Computed values

ferroelectric LiTaO3 (R3c) by TASK => theoretical excess of the least direct gap over the band gap in TASK 0.03 eV
trigonal lithium zirconium nitride (Li2ZrN2) (P-3m1) by TASK => theoretical excess of the least direct gap over the band gap in TASK 0.68 eV
tetragonal TiGe2O6 (P42/mnm) by TASK => theoretical excess of the least direct gap over the band gap in TASK 0.00 eV
wolframite-type scandium orthoniobate (P2/c) by TASK => theoretical excess of the least direct gap over the band gap in TASK 0.06 eV
monoclinic LuTiTaO6 (P21/c) by TASK => theoretical excess of the least direct gap over the band gap in TASK 0.00 eV
rhombohedral GeP2S6 (R3) by TASK => theoretical excess of the least direct gap over the band gap in TASK 0.00 eV
Mg2SnGeP4 (I-4) by TASK => theoretical excess of the least direct gap over the band gap in TASK 0.23 eV
monoclinic Ag2GeSeS2 (Cc) by TASK => theoretical excess of the least direct gap over the band gap in TASK 0.00 eV
tetragonal LiAlSnSe4 (I-4) by TASK => theoretical excess of the least direct gap over the band gap in TASK 0.34 eV
ZnAl2Te4 (I-4) by TASK => theoretical excess of the least direct gap over the band gap in TASK 0.08 eV
spinel magnesium scandium selenide by TASK => theoretical excess of the least direct gap over the band gap in TASK 0.00 eV
triclinic Na3LiWO5 (P-1) by TASK => theoretical excess of the least direct gap over the band gap in TASK 0.00 eV
BaSi2-type strontium digermanide by TASK => theoretical excess of the least direct gap over the band gap in TASK 0.23 eV
CsGaS2-mC16 (C2/c) by TASK => theoretical excess of the least direct gap over the band gap in TASK 0.03 eV
InGaN2 (Pmc21) by TASK => theoretical excess of the least direct gap over the band gap in TASK 0.00 eV
CuAu-I GaAlAs2 by TASK => theoretical excess of the least direct gap over the band gap in TASK 0.16 eV